Ga(tBu)3 adsorbed on α-cristobalite SiO2(101) with 4.9 single silanols per nm², molecular adsorption, coverage 0.61 nm⁻²; HSE06-D3//r²SCAN+rVV10 (remark: the same calculation in r2SCAN+rVV10 missed its lab check); ΔE_ads (negative means binding): -1.19 eV
SiCl₄ on Mo(321); optB88-vdW//rev-vdW-DF2 (remark: the same calculation in rev-vdW-DF2 missed its lab check; some starts fell apart, so it may be short-lived); binding energy to the surface (negative if bound): -0.86 eV; formation energy relative to HCl(g), SiH₄(g) and H₂(g): -4.11 eV
NO adsorbed on the hydroxylated α-Al₂O₃ (0001) surface (15.3 bridging OH nm⁻²), molecular adsorption, coverage 0.73 nm⁻²; HSE06-D3//r²SCAN+rVV10 (remark: not checked against measurements); ΔE_ads (negative means binding): -0.21 eV
PH₃ on the fully Si–H terminated Si(111) surface, molecular adsorption, coverage 0.87 nm⁻²; CCSD(T)-corrected RPA+rSE//r²SCAN+rVV10 (remark: not checked against measurements); ΔE_ads (negative means binding): -0.13 eV
SiH₂Cl₂/β-Si₃N₄(0001) adsorption system with site densities of 6.0 per nm² for OH and 6.0 per nm² for NH, molecular adsorption, coverage 0.67 nm⁻²; rev-vdW-DF2//r²SCAN+rVV10 (remark: not checked against measurements; the surface is metastable, as it has a lower form); ΔE_ads (negative means binding): -0.32 eV
H₂ on chlorinated monoclinic HfO₂(1̄11) with 2.3 terminal and 6.9 bridging Cl per nm², molecular adsorption, coverage 0.76 nm⁻²; RPBE-D3//r²SCAN+rVV10 (remark: not checked against measurements); ΔE_ads (negative means binding): -0.08 eV